Simulation summary

| Crystal | Space group | System | expt. | Functional | Remark | Result |
|---|---|---|---|---|---|---|
| ZnCdTe₂ | #115 | uniaxially strained by +3% along [110] | - | r²SCAN-L | - | hole effective mass m_h* harmonically averaged over directions 0.227 mₑ |
| Ca₃Al₃Sn₂TaO₁₄ | #150 | - | - | GGA-PBEsol | - | hole effective mass m_h* harmonically averaged over directions 2.494 mₑ |
| C₂H₁₂Ga₂N₂ | #14 | - | - | r²SCAN+D3(BJ) | doubtful | hole effective mass m_h* harmonically averaged over directions 2.340 mₑ |
| MnSO4 | Cmcm | - | ordered moment 4.8 μB (orthorhombic, for Mn, 4.2 K) | r²SCAN | - | hole effective mass m_h* harmonically averaged over directions 1.290 mₑ; largest local spin magnetic moment μ_spin 4.599 μ_B |
| Ge₂Sn₃ZnO₆ | #99 | - | - | r²SCAN+rVV10 | - | hole effective mass m_h* harmonically averaged over directions 1.263 mₑ |
| MgAl₂GeO₆ | #146 | - | - | GGA-PBEsol | - | hole effective mass m_h* harmonically averaged over directions 2.072 mₑ |
| C₂N₂Te₃ | #62 | P = 1 GPa | - | r²SCAN+rVV10 | - | hole effective mass m_h* harmonically averaged over directions 0.712 mₑ |
| wurtzite MgSe | #186 | uniaxially strained by -0.75% along [11-20] | - | TASK | - | hole effective mass m_h* harmonically averaged over directions 0.771 mₑ |
| Na₂PtS₂ | #71 | uniaxial strain ∥ [010]: +1.6%, transverse dimensions constant | - | r²SCAN | - | hole effective mass m_h* harmonically averaged over directions 1.155 mₑ; strain energy 1.235 meV per atom; σ_uniaxial (tensile > 0) 1.333 GPa |
| cinnabar (HgS) | #154 | - | - | TPSS | - | hole effective mass m_h* harmonically averaged over directions 0.928 mₑ |
| BaCaBiBr | #166 | uniaxial strain ∥ [1-100]: -4.5%, transverse dimensions constant | - | GGA-PBEsol | - | hole effective mass m_h* harmonically averaged over directions 1.145 mₑ; strain energy 11.92 meV per atom; σ_uniaxial (tensile > 0) -2.181 GPa |
| Si₄H₈N₂S₂ | #15 | -3% (100) biaxial strain, out-of-plane dimension fixed | - | r²SCAN+rVV10 | doubtful | hole effective mass m_h* harmonically averaged over directions 3.997 mₑ |